Computed values

* BaPt2P3 in P21/c: DFT (r2SCAN) √⟨u_a²⟩ of P at 298 K 0.081 Å, rms vibrational amplitude of P in the b direction at 298 K 0.068 Å, rms displacement of P along c at 298 K 0.097 Å
* M-EuTaO4: DFT (r2SCAN) √⟨u_a²⟩ of O at 298 K 0.079 Å, rms vibrational amplitude of O in the b direction at 298 K 0.078 Å, rms displacement of O along c at 298 K 0.080 Å
* CoInTiS3 in P21/m: r2SCAN+rVV10 √⟨u_a²⟩ of Co at 298 K 0.126 Å, rms vibrational amplitude of Co in the b direction at 298 K 0.093 Å, rms displacement of Co along c at 298 K 0.125 Å, √⟨u_a²⟩ of In at 298 K 0.194 Å, rms vibrational amplitude of In in the b direction at 298 K 0.162 Å, rms displacement of In along c at 298 K 0.168 Å
* BaSr2In6O12 in P-6: DFT (r2SCAN) rms displacement of O along c at 298 K 0.074 Å, rms displacement of O perpendicular to c at 298 K 0.085 Å
* N3 P1 Ti1 in Amm2, #38: DFT (r2SCAN) √⟨u_a²⟩ of N at 298 K 0.064 Å, rms vibrational amplitude of N in the b direction at 298 K 0.088 Å, rms displacement of N along c at 298 K 0.100 Å
* wurtzite MgO in P63mc, #186: DFT (r2SCAN) rms displacement of Mg along c at 298 K 0.081 Å, rms displacement of Mg perpendicular to c at 298 K 0.073 Å, rms displacement of O along c at 298 K 0.082 Å, rms displacement of O perpendicular to c at 298 K 0.074 Å
* Zn2SiO4-IV: DFT (r2SCAN) √⟨u_a²⟩ of Zn at 298 K 0.083 Å, rms vibrational amplitude of Zn in the b direction at 298 K 0.091 Å, rms displacement of Zn along c at 298 K 0.090 Å, √⟨u_a²⟩ of Si at 298 K 0.070 Å, rms vibrational amplitude of Si in the b direction at 298 K 0.070 Å, rms displacement of Si along c at 298 K 0.071 Å
* Ge1 In3 O6 in Cmc21, #36: DFT (r2SCAN) √⟨u_a²⟩ of O at 298 K 0.097 Å, rms vibrational amplitude of O in the b direction at 298 K 0.096 Å, rms displacement of O along c at 298 K 0.094 Å
* CsMnCl3·2H2O in Pcca, #54: r2SCAN+U √⟨u_a²⟩ of Cs at 298 K 0.196 Å, rms vibrational amplitude of Cs in the b direction at 298 K 0.182 Å, rms displacement of Cs along c at 298 K 0.186 Å, √⟨u_a²⟩ of Mn at 298 K 0.126 Å, rms vibrational amplitude of Mn in the b direction at 298 K 0.145 Å, rms displacement of Mn along c at 298 K 0.142 Å
* O6 Ta2 V1 in C2/m, #12: r2SCAN+U √⟨u_a²⟩ of O at 298 K 0.082 Å, rms vibrational amplitude of O in the b direction at 298 K 0.090 Å, rms displacement of O along c at 298 K 0.084 Å
* Cs3 F9 Fe2 in P63/mmc, #194: r2SCAN+U rms displacement of Cs along c at 298 K 0.157 Å, rms displacement of Cs perpendicular to c at 298 K 0.137 Å, rms displacement of Fe along c at 298 K 0.120 Å, rms displacement of Fe perpendicular to c at 298 K 0.118 Å, rms displacement of F along c at 298 K 0.145 Å, rms displacement of F perpendicular to c at 298 K 0.149 Å
* Sr10FeRu4O20 in I4/m: r2SCAN+U rms displacement of O along c at 298 K 0.093 Å, rms displacement of O perpendicular to c at 298 K 0.096 Å
* Ca4As2S in I-42d: DFT (r2SCAN) rms displacement of Ca along c at 298 K 0.107 Å, rms displacement of Ca perpendicular to c at 298 K 0.104 Å, rms displacement of As along c at 298 K 0.092 Å, rms displacement of As perpendicular to c at 298 K 0.094 Å, rms displacement of S along c at 298 K 0.148 Å, rms displacement of S perpendicular to c at 298 K 0.098 Å
* Cu3 O5 Sr2 in Cmmm, #65: DFT (r2SCAN) √⟨u_a²⟩ of Sr at 298 K 0.073 Å, rms vibrational amplitude of Sr in the b direction at 298 K 0.079 Å, rms displacement of Sr along c at 298 K 0.076 Å, √⟨u_a²⟩ of Cu at 298 K 0.061 Å, rms vibrational amplitude of Cu in the b direction at 298 K 0.060 Å, rms displacement of Cu along c at 298 K 0.096 Å
* Ba1 O6 Ru1 Te1 in P312, #149: DFT (r2SCAN) rms displacement of Ba along c at 298 K 0.079 Å, rms displacement of Ba perpendicular to c at 298 K 0.104 Å, rms displacement of Ru along c at 298 K 0.080 Å, rms displacement of Ru perpendicular to c at 298 K 0.066 Å, rms displacement of Te along c at 298 K 0.081 Å, rms displacement of Te perpendicular to c at 298 K 0.065 Å
* ordered Ba0.5Ca0.5Ga2O4 in P-31m, #162: DFT (r2SCAN) rms displacement of Ba along c at 298 K 0.083 Å, rms displacement of Ba perpendicular to c at 298 K 0.112 Å, rms displacement of Ca along c at 298 K 0.070 Å, rms displacement of Ca perpendicular to c at 298 K 0.083 Å, rms displacement of Ga along c at 298 K 0.079 Å, rms displacement of Ga perpendicular to c at 298 K 0.072 Å